Within r2SCAN + spin-orbit coupling, electron transport in F6 Sn2 Sr1 [C2/c] is found to have a Seebeck coefficient at 300 K (doping 1e+18 per cm³) of -617 μV/K, a Seebeck coefficient at 300 K (doping 1e+19 per cm³) of -420 μV/K, a Seebeck coefficient at 300 K (doping 1e+20 per cm³) of -229 μV/K and a Seebeck coefficient at 300 K (doping 1e+21 per cm³) of -74 μV/K. P-type transport in ordered Cd₀.₈₇₅Zn₀.₁₂₅Te [F4̄3m] was studied in r2SCAN + spin-orbit coupling (remark: The undoped crystal's own electrons and holes change the coefficient by 10 μV/K or more up to 10¹⁸ per cm³ at 900 K, and the second set's often at heavier doping and lower temperature too. Those values hang on the gap, and on giving electrons and holes the same relaxation time. r2SCAN usually makes a gap too narrow. HSE06 gives these bands a gap of 1.32 eV), where its Seebeck coefficient at 300 K (doping 1e+18 per cm³) equals 474 μV/K, its Seebeck coefficient at 300 K (doping 1e+19 per cm³) equals 279 μV/K, its Seebeck coefficient at 300 K (doping 1e+20 per cm³) equals 111 μV/K and its Seebeck coefficient at 300 K (doping 1e+21 per cm³) equals 29 μV/K.